First-principles data

MnNb₂S₄Se₂ (P3m1, trigonal), alternating spin-up and spin-down (101̄0) planes by r²SCAN+rVV10 (remark: doubtful) => net magnetization 0.0 μB per atom
Cd₂NiO₃ (P3̄m1, trigonal) by DFT-r2SCAN => net magnetization 0.3 μB per atom
UWB₄ (Cmmm, orthorhombic) by AM05+SOC (remark: doubtful) => net magnetization 0.0 μB per atom
MoMnRuZn (F4̄3m, cubic) by TM => net magnetization 0.2 μB per atom
EuMg₂ (P6/mmm, hexagonal) by PBEsol+SOC => net magnetization 2.4 μB per atom
Gd₂BiO₂ (I4/mmm, tetragonal), +4.5% shear deformation between [100] and [001] by PBEsol+U => net magnetization 2.8 μB per atom
NbNi₇ (Fm3̄m, cubic) by AM05 => net magnetization 0.1 μB per atom
Pb₂FeNbO₆ (Fm3̄m, cubic), [110] axis strained uniaxially by +2.4% by TPSS (remark: not the ground state) => net magnetization 0.5 μB per atom
C₁₄H₁₆Cu₂N₈S₄ (P1̄, triclinic), external pressure of 2 GPa by rVV10 => net magnetization 0.0 μB per atom
Ca₃IrO₆ (Fm3̄m, cubic) by DFT-r2SCAN (remark: doubtful: the run may have ended in a false, metastable or unconverged electronic or spin state) => net magnetization 0.0 μB per atom
Mn2Pt5Co (P3m1) by MS0 => net magnetization 1.3 μB per atom
TiWMoCo (Imm2, orthorhombic), in the unit cell of TiNbMoCo by DFT-HSE06 => net magnetization 0.4 μB per atom
CoNi₂Ag₃Pt₆ (Pm, monoclinic) by DFT-HSE06 => net magnetization 0.5 μB per atom
FrMnBi (P4/nmm, tetragonal) by DFT-PBEsol => net magnetization 0.0 μB per atom
ErP (Fm-3m) by WC (remark: not the ground state; doubtful: the run may have ended in a false, metastable or unconverged electronic or spin state) => net magnetization 1.4 μB per atom
Ni₂Ag₃ (I4/mmm, tetragonal) by DFT (LDA) => net magnetization 0.2 μB per atom
Mn₆CoNi₃ (P4mm, tetragonal) by SOGGA (remark: doubtful) => net magnetization 0.6 μB per atom
double perovskite La₂NiPtO₆, alternating spin-up and spin-down (001) planes by DFT-HSE06 => net magnetization 0.0 μB per atom
Fe2PtMn3Ni2 (R3m) by DFT-r2SCAN => net magnetization 2.4 μB per atom
AmI2 (P21/c) by DFT-r2SCAN => net magnetization 2.3 μB per atom
TiTa₄Fe₅ (P4/mmm, tetragonal) by mBEEF (remark: doubtful) => net magnetization 0.4 μB per atom
HfNiSiAs (P4/nmm, tetragonal) by DFT (LDA) => net magnetization 0.0 μB per atom
NiAlCl₆ (C2/m, monoclinic), +3% (100) biaxial strain by r²SCAN+rVV10 => net magnetization 0.1 μB per atom
MgCoSn (P4/nmm) by DFT-HSE06 => net magnetization 0.6 μB per atom